Computed values

crystal	symmetry	case	method	z − z(unrelaxed terrace) [Å]	shortest F-Al interatomic distance [Å]
Al (aluminum)	Fm-3m, cubic	F atom adsorption on the (111) surface, surface: vicinal (332) (unreconstructed), step: B (close-packed, triangular microfacet), terrace width: 13.1 Å, coverage: 1 F/8.5 Å of step, site: mid-terrace fcc hollow, coordination: 3 Al_terrace	DFT (PBEsol)	1.21	1.91